Simulation summary

We ran r2SCAN on r2SCAN+rVV10 geometries on a surface Ru atom (bonded to 3 H and 9 Ru, and to B of the adsorbate; 0.1 Å above the adsorbate-free surface's top heavy atom; one of 3 alike) beside intact adsorbed BH3 on Ru(0001) with one fcc-bound H atom per top-layer Ru atom (coverage 0.99 per nm²) (remark: a bond of the surface opens) and found that its Bader charge on Ru in the ground state is 0.18 e and its atoms-in-molecules (AIM) charge on Ru with the core vacancy present and its charge counted is -0.13 e.